First-principles data

According to binary-encounter-Bethe (BEB) theory on G0W0 levels//ωB97X-D3(BJ), gaseous Mo(C2H4)(CO)3 (name: tricarbonyl(ethylene)molybdenum) (remark: not checked against measurements) has a total electron ionization cross section at 50 eV of 20.1 Å², a total electron ionization cross section at 70 eV of 21.5 Å², a total electron ionization cross section at 100 eV of 21.2 Å², a total electron ionization cross section at 200 eV of 17.3 Å², a total electron ionization cross section at 500 eV of 10.4 Å² and a total electron ionization cross section at 1000 eV of 6.36 Å².